carborundum (space group F$\bar{4}$3m, No. 216) (in compression along [100], other stresses relaxed) was studied in PBEsol, where its compressive Cauchy stress at a compressive strain of 0.8% equals 2.49 GPa, its compressive Cauchy stress at a compressive strain of 2% equals 6.11 GPa, its compressive Cauchy stress at a compressive strain of 4% equals 11.7 GPa, its compressive Cauchy stress at a compressive strain of 6% equals 16.7 GPa, its compressive Cauchy stress at a compressive strain of 8% equals 21.2 GPa and its compressive Cauchy stress at a compressive strain of 10% equals 25.1 GPa.
Within rev-vdW-DF2, RuCp2 adsorbed on Al-terminated RuAl(100) precovered with 6.2 CH3 per nm² (1.61 nm² cell) (remark: this method missed its lab check on clean surfaces) is found to have an E$_{ad}$ (negative = bound) of -0.67 eV and an adsorption energy relative to that on the clean surface (positive = destabilized) of -0.13 eV.
Within harmonic transition-state theory on rev-vdW-DF2, the reaction Ru(hfac)2(CO)2* → Ru(hfac)2(CO)* + CO* on Ru(0001) precovered with 5.0 O per nm² (1.59 nm² cell, hfac: hexafluoroacetylacetonate) (remark: this method missed its lab check on clean surfaces' barriers; may be too fast, as any rise to the separated fragments isn't counted) is found to have a log₁₀ of the forward rate constant k$_f$ (s⁻¹) at 200 °C of 11.5, a log₁₀ of the forward rate constant k$_f$ (s⁻¹) at 300 °C of 11.7 and a log₁₀ of the forward rate constant k$_f$ (s⁻¹) at 400 °C of 11.9.
B migration by the interstitial mechanism in IrO2 (space group P42/mnm) was studied in RPBE on rescaled r2SCAN geometries (remark: not checked against measurements), where its activation energy for migration along [001] neglecting zero-point energy equals 1.40 eV and its ZPE-corrected migration barrier in the [001] direction (ZPE from r2SCAN) equals 1.37 eV.
An O atom (bonded to 1 In and 2 Ga; 3.98 Å from the defect) at interstitial H (charge -1; as a hydroxyl; nearest metals Ga at 2.4 Å, Ga at 2.7 Å, In at 2.8 Å, In at 3.0 Å and Ga at 3.1 Å) in amorphous In-Ga-Zn oxide (In:Ga:Zn = 1:4:1) was studied in LAK on r2SCAN geometries (remark: such values missed their lab check; a learned potential made the glass; metals trap two of the electrons, and in HSE06 such forms are almost never as stable as charge +1), where its electric quadrupole coupling constant C_Q of the O-17 nucleus equals 3.69 MHz.
An O atom (neighbours Zn at 1.86 Å (which has 4 O), In at 2.04 Å (6 O), In at 2.05 Å (5 O)) in amorphous In-Ga-Zn oxide (In:Ga:Zn = 4:2:3) (defect-free, quenched sample 6, 1 eV broadening, energy scale calibrated to ZnO's measured peak) was studied in r2SCAN with a full core hole (remark: not checked against measurements; a learned potential made the glass), where its X-ray absorption cross-section σ at O K-edge peak 1 of 4 equals 1.12 Mb, its oxygen K-edge photoabsorption cross section at peak 2 of 4 equals 0.76 Mb, its O K-edge XAS peak height (absolute cross section, 3rd of 4 peaks) equals 0.80 Mb and its σ$_{abs}$ at the 4th of 4 O K-edge maxima equals 0.46 Mb.
Within LAK on r2SCAN geometries, an O atom (bonded to 3 In and 1 Zn; 2.96 Å from the defect) at interstitial H (charge -1; as H on metal; nearest metals In at 1.7 Å, Zn at 1.8 Å, In at 2.1 Å, In at 3.3 Å and In at 3.4 Å) in amorphous indium zinc oxide with an atomic In:Zn ratio of 2:1 (remark: such values missed their lab check; a learned potential made the glass; usually not the lowest form at this charge) is found to have an electric quadrupole coupling constant C_Q of the O-17 nucleus of -0.99 MHz.
The band of the O-H stretch of hydrogen-bonded OH bonded to Si (the higher in wavenumber of 2 such; 2 modes per cell) at the reacting site after the step O-H* + Hf(NMe2)4 → O-Hf(NMe2)3* + HNMe2 on β-Si$_3$N$_4$(0001) (OH: 6.0 nm⁻², NH: 6.0 nm⁻²) (1.5 nm² cell) was studied in PBEsol (remark: not checked against measurements; the product may have lower forms; rough, from few k-points), where its in-plane IR intensity per cell (x + y) equals 3800 km/mol.
an O vacancy near the interface of amorphous SiO2 on monolayer MoS2 (4.5 Å into the amorphous SiO2 from interface 1, total charge 0, reaction: Si-Si + H2O → Si-OH + H-Si) was studied in r2SCAN+rVV10 (remark: one path at one site in one model; may include a change elsewhere in the stack; the products have a lower arrangement; not checked against measurements), where its energy of the final state with respect to the neutral site plus free H$_2$O equals -1.30 eV.
Within r²SCAN, an O atom (bonded to 3 In; 2.67 Å from the defect) at interstitial H (charge +1; as a hydroxyl; nearest metals In at 2.6 Å, Ga at 2.6 Å, Ga at 2.7 Å, In at 2.9 Å and In at 2.9 Å) in amorphous indium gallium oxide with an atomic In:Ga ratio of 3:1 (remark: not checked against measurements; a learned potential made the glass; without the cell's charged background, about 0.2 eV higher per unit of positive charge; with the core hole its sign may differ) is found to have an O 1s binding energy shift without final-state effects, relative to the O average in the defect-free film of -0.40 eV and a change in the atom's initial-state O 1s binding energy on introducing the defect of 0.09 eV.
Within LAK with a full core hole on r2SCAN geometries, an O atom (neighbours Ga at 1.84 Å (which has 5 O), Ga at 1.88 Å (5 O), In at 2.04 Å (5 O)) in amorphous indium gallium oxide with an atomic In:Ga ratio of 1:2 (defect-free, quenched sample 1, 1 eV broadening, energy scale calibrated to ZnO's measured peak) (remark: not checked against measurements; a learned potential made the glass) is found to have a X-ray absorption cross-section σ at O K-edge peak 1 of 3 of 0.59 Mb, an oxygen K-edge photoabsorption cross section at peak 2 of 3 of 1.13 Mb and an O K-edge XAS peak height (absolute cross section, 3rd of 3 peaks) of 0.33 Mb.
Within r2SCAN+rVV10, the reaction WCl5 → WCl4* + Cl* (dissociative adsorption) on bare Al(111) surface (1.10 nm² cell) (remark: not checked against measurements) is found to have an E$_{ads}$ before reaction (negative = bound) of -2.90 eV, an E(product) − E(separated reactants) of -3.21 eV and a ΔE$_{rxn}$ from the separated reactants to the product, at the most favourable site found of -3.37 eV.
Within G0W0@ωB97X-D3(BJ)//ωB97X-D3(BJ), gaseous CFClBr (name: bromochlorofluoromethyl radical) (remark: not checked against measurements) is found to have a binding energy of occupied level 7 counted down from the HOMO, degenerate levels counted once of 14.3 eV, a binding energy of occupied level 8 counted down from the HOMO, degenerate levels counted once of 17.0 eV, a binding energy of occupied level 9 counted down from the HOMO, degenerate levels counted once of 17.8 eV, a binding energy of occupied level 10 counted down from the HOMO, degenerate levels counted once of 18.0 eV, a binding energy of occupied level 11 counted down from the HOMO, degenerate levels counted once of 18.2 eV and a binding energy of occupied level 12 counted down from the HOMO, degenerate levels counted once of 21.3 eV.
Within PBEsol on HSE06 geometries, an aluminum vacancy defect paired with germanium substituting for aluminum in aluminium nitride (charge +1, spin 3/2, about Cs symmetry, nucleus: Al with 4 N at 1.87 to 1.89 Å, 1.88 Å from the atom with the most spin, mean of 2 alike) is found to have an atomic spin population (Voronoi partitioning) of 0.002 electrons.
gaseous AsCl2(OtBu) (name: (tert-butoxy)dichloroarsine) was studied in binary-encounter-Bethe (BEB) theory on G0W0 levels//ωB97X-D3(BJ) (remark: this method missed its lab check), where its maximum total EI cross section equals 23.5 Å².
Within r²SCAN, an O atom (bonded to 3 In; 2.11 Å from the defect) at interstitial H (charge +1; as a hydroxyl; nearest metals In at 2.5 Å, In at 2.6 Å, In at 2.7 Å, In at 2.8 Å and In at 3.2 Å) in amorphous indium zinc oxide with an atomic In:Zn ratio of 5:1 (remark: such values missed their lab check; a learned potential made the glass; the sign means little, as η is near 1) is found to have an electric quadrupole coupling constant C_Q of the O-17 nucleus of 2.64 MHz and a quadrupolar asymmetry parameter η$_Q$ of 0.91.
gaseous SnMeBr2 (name: dibromo(methyl)tin) was studied in binary-encounter-Bethe (BEB) theory on G0W0 levels//ωB97X-D3(BJ) (remark: this method missed its lab check), where its maximum total EI cross section equals 16.3 Å².
Within r²SCAN, GaN (P63mc) at a doping level of 1.2×10²¹ cm⁻³ (2.78% substitution of Ga by Hf) (periodic array of neutral dopants, at the undoped r2SCAN lattice, no spin-orbit coupling) (remark: not checked against measurements) is found to have an E$_F$ − E$_C$ (undoped host with the same number of electrons in jellium) of 1.343 eV.
A Si atom (bonded to 4 O) of intact adsorbed Si(OEt)4 on bare GaAs (110) substrate (coverage 0.74 per nm²) was studied in r2SCAN ΔSCF on r2SCAN+rVV10 geometries (remark: its lab check passed, but had no case like this), where its Si 2p3/2 BE (vs. E$_{vac}$ of the adsorbate-free surface, one-point calibration to experiment) equals 108.32 eV.
Within r²SCAN, an O vacancy near the interface of amorphous ZrO2 on amorphous Al2O3 (0.1 Å into the amorphous Al2O3 from interface 1) (remark: one site in one model; the glass itself may hold the carrier; the defect moves or rebonds away from this site; a lower structure may be missing; the same calculation in HSE06 missed its lab check) is found to have a (+2/+1) charge transition level above the VBM of amorphous ZrO$_2$ of 3.65 eV.
Within r2SCAN molecular dynamics, one impact of a neutral 50 eV Ar atom on α-cristobalite SiO$_2$(101) slab bearing 4.9 fluorine atoms per square nanometer (incident along the normal, aimed at a point 0.1 Å from the highest Si atom, on a line that passes 0.72 Å from F 1.3 Å above the top and 0.10 Å from Si 0.1 Å below the top, slab at 0 K, depths below the host's highest atom, negative above it) (remark: one trajectory, not a mean) is found to have a potential energy change ΔV at 26.2 fs along the trajectory of 11.40 eV, a potential energy change ΔV at 37.8 fs along the trajectory of 18.50 eV, a potential energy change ΔV at 65.9 fs along the trajectory of 26.06 eV, a potential energy change ΔV at 94.2 fs along the trajectory of 24.85 eV, a potential energy change ΔV at 140.2 fs along the trajectory of 24.57 eV and a potential energy change ΔV at 168.9 fs along the trajectory of 21.70 eV.
Within DD-PBE0, self-trapped holes (a peroxide at charge +2) in amorphous InGaZnO4 of low density (5.53 g/cm³) (on atoms within a few Å of an O site at the top of the valence band, originally bonded to Ga at 1.95 Å, Zn at 1.97 Å, Zn at 2.04 Å, Zn at 2.08 Å) (remark: a learned potential made the glass; not checked against measurements, and a related check on crystals missed; a single hole may be bound too weakly; one site in one model; includes a lasting rearrangement of the glass; a lower form of another sort isn't counted) is found to have a (2+/1+) double donor level below the conduction band of 0.92 eV, a (1+/0) donor level below the conduction band of 2.64 eV, a (2+/1+) double donor level above the valence band of 2.57 eV and a (1+/0) donor level above the valence band of 0.85 eV.
Within r2SCAN+rVV10, the reaction P=O + H2 → P(H)-OH of one molecule with one P=O bond in phosphosilicate glass with one P to eight Si (modelled as Si32P4O74) (lowest found in a search over such bonds) (remark: barely checked against measurements; the glass is a bond-switching model; probably about 0.2 eV too low, to judge by coupled cluster on molecules) is found to have an E(TS) − E(free molecule) − E(empty glass) of 1.62 eV.
Within DD-r2SCAN, N on O's site next to interstitial Ga in β-Ga2O3 (space group C2/m) (in its lowest form at each charge) (remark: not checked against measurements) is found to have a minimum principal component of the elastic dipole tensor for q = 0 (positive = expansive) of 23.1 eV, an intermediate eigenvalue of the elastic dipole tensor in charge state 0 (positive for lattice expansion) of 24.9 eV and a P$_1$ in the 0 charge state (elastic dipole principal values ordered P$_1$ ≥ P$_2$ ≥ P$_3$, positive for dilatation of the crystal) of 31.7 eV.
MoO$_2$Cl$_2$/m-ZrO$_2$(001) (clean surface) (coverage 0.93 per nm², reacted: split into MoO2Cl (on O and Zr) and Cl (on Zr), 1 Mo-Cl bond opened) was studied in RPBE-D3//r2SCAN+rVV10 (remark: not checked against measurements; the surface is metastable, as it has a lower form; other products may be lower), where its reaction energy for chemisorption from the gas, with reaction at the surface (negative = exothermic) equals -2.75 eV.
the protonolysis reaction WCl$_6$(g) + PH$_3$(g) → W(PH$_2$)Cl$_5$(g) + HCl(g) was studied in transition-state theory with Eckart tunneling on ωB97M-V//ωB97X-D3(BJ) (remark: this method missed its lab check on rates), where its log₁₀ reaction probability per collision (100 °C, high-pressure limit) equals -20.3, its log₁₀ reaction probability per collision (200 °C, high-pressure limit) equals -16.8, its log₁₀ reaction probability per collision (300 °C, high-pressure limit) equals -14.5 and its log₁₀ reaction probability per collision (400 °C, high-pressure limit) equals -12.8.
The reaction Sn-O + H2O → Sn-OH + H-O of one molecule with one Sn-O bond in SnO$_2$ with an amorphous structure (at one 1.97 Å bond picked for a low product, with the attacked Sn bonded to 5 O, and the leaving O to 2 Sn at an angle of 142° to the bond) was studied in r2SCAN+rVV10 (remark: barely checked against measurements; a learned potential made the glass; other bonds change too; probably about 0.2 eV too low, to judge by coupled cluster on molecules; the search is unsure in glasses with a metal; the attacked bond doesn't fully break), where its E(TS) − E(free molecule) − E(empty glass) equals -0.39 eV and its reaction barrier measured from the molecule's most stable state beside the bond equals 0.41 eV.
Within LAK on r2SCAN geometries, an O atom (bonded to 2 Ga and 1 Zn; 3.01 Å from the defect) at an O vacancy (charge +2; the missing O was bonded to 2 In and 2 Zn; nearest metals In at 2.3 Å, In at 2.6 Å, Zn at 2.7 Å, Zn at 3.0 Å and Zn at 3.1 Å) in In-Ga-Zn oxide (amorphous, 2:1:3 metal atomic ratio) (remark: such values missed their lab check; a learned potential made the glass) is found to have an electric quadrupole coupling constant C_Q of the O-17 nucleus of 4.39 MHz.
Within rev-vdW-DF2, a 4-layer stack of H-MoTe2 in AbA BcB CbC BaB stacking (sites lettered from the bottom, anions in capitals) (remark: not checked against measurements; sensitive to the choice of valence shells) is found to have an interlayer adhesion energy per interface of 23.20 meV/Å^2.
A copper vacancy defect paired with a nitrogen interstitial defect in CuAl (space group C2/m, No. 12) (vacancy on the 2a Cu site, cell with β = 125°) was studied in RPBE (remark: not checked against measurements; a lower pair with a displaced host atom isn't counted), where its ΔE$_f$ relative to the most stable N site (Cu-rich limit set by E$_f$ = 0 for a native defect) equals 0.62 eV, its ΔE$_f$ relative to the most stable N site (Al-rich limit set by E$_f$ = 0 for a native defect) equals 0.62 eV and its defect formation energy relative to the lowest-energy N site, with chemical potentials halfway between their extremes equals 0.62 eV.
Within transition-state theory with Eckart tunneling on r2SCAN-D4//ωB97X-D3(BJ), the gas-phase protolysis BBr3 + HN(CH3)2 → BBr2N(CH3)2 + HBr (remark: the same calculation in ωB97M-V missed its lab check on rates; overstated, as the saddle lies below the reactants) is found to have a base-10 logarithm of the limiting high-pressure rate constant k$_∞$ in cm³ molecule⁻¹ s⁻¹ at 100 °C of -10.5, a base-10 logarithm of the limiting high-pressure rate constant k$_∞$ in cm³ molecule⁻¹ s⁻¹ at 200 °C of -11.4, a base-10 logarithm of the limiting high-pressure rate constant k$_∞$ in cm³ molecule⁻¹ s⁻¹ at 300 °C of -12.0 and a base-10 logarithm of the limiting high-pressure rate constant k$_∞$ in cm³ molecule⁻¹ s⁻¹ at 400 °C of -12.4.
Yttrium substituting for hafnium paired with tantalum substituting for hafnium in hafnium zirconate (space group Pc, No. 7) (polar orthorhombic phase, Hf and Zr in alternate (001) planes, charge +1, spin 1/2, about C1 symmetry, nucleus: O with 1 Hf at 2.03 Å, 1 Zr at 2.14 Å, 1 O at 2.33 Å and 1 Y at 2.42 Å, 2.33 Å from the atom with the most spin) was studied in HSE06 (remark: a lower, rearranged state exists), where its p contribution to the site's PAW-sphere spin magnetisation equals 0.325 electrons.